Crystal & System & Method & m(Pt) within the atomic spheres at t = 236.06 fs [Bohr magnetons] & m(Pt) within the atomic spheres at t = 314.06 fs [Bohr magnetons] \\
\hline
clean (110) surface of platinum & recoil ejection of Pt from the surface, kick along the outward normal to the Pt atom, which has 7 Pt-Pt bonds to the surface and is outermost, 0.87 nm² cell at 0 K, one trajectory after a recoil of 6.973 eV & r²SCAN molecular dynamics & 1.46 & 1.47 \\